{"formula": "ZrVI6", "sg": "P-31m, #162", "case": "at a pressure of 8 GPa", "xc": "rVV10", "remark": "not the ground state", "magnetization M [μ_B/atom]": 0.31}
{"formula": "Hf4VS6Se4", "sg": "P3m1", "xc": "HSE06+D3(BJ)", "magnetization M [μ_B/atom]": 0.07}
{"formula": "MnMoF6", "sg": "R-3, #148", "xc": "MVS", "magnetization M [μ_B/atom]": 0.88}
{"formula": "Cd2Fe3Si", "sg": "R-3m, #166", "xc": "HISS", "magnetization M [μ_B/atom]": 1.42}
{"formula": "LiFeZr2O6", "sg": "R3, #146", "xc": "WC", "magnetization M [μ_B/atom]": 0.50}
{"formula": "V6ZnAu", "sg": "Pm-3", "xc": "DFT-LDA", "magnetization M [μ_B/atom]": 0.00}
{"formula": "VZrPtS6", "sg": "P3m1", "case": "on the lattice of HfZrPtS6", "xc": "r2SCAN+D3(BJ)", "magnetization M [μ_B/atom]": 0.11}
{"formula": "Sc2MnCo2Sn", "sg": "P-3m1, #164", "xc": "r2SCAN+rVV10", "magnetization M [μ_B/atom]": 0.82}
{"formula": "Zr6Ga2FeN3", "sg": "C2/m", "xc": "r2SCAN+rVV10", "magnetization M [μ_B/atom]": 0.15}
{"formula": "Cu3Au-type Mn3Ge", "case": "-1% isotropic strain within the (001) plane", "xc": "PBEsol+SOC", "magnetization M [μ_B/atom]": 1.77, "measured": "unstrained Mn3Ge (D0_22, I4/mmm): saturation moment per atom = 0.23 μB (298 K, composition Mn3.4Ge)"}
{"formula": "Ti3Rh2Ag", "sg": "P4/mmm, #123", "xc": "r2SCAN meta-GGA", "magnetization M [μ_B/atom]": 0.34}
{"formula": "K2CrO2", "sg": "P-3m1, #164", "xc": "PBEsol+U", "magnetization M [μ_B/atom]": 0.60}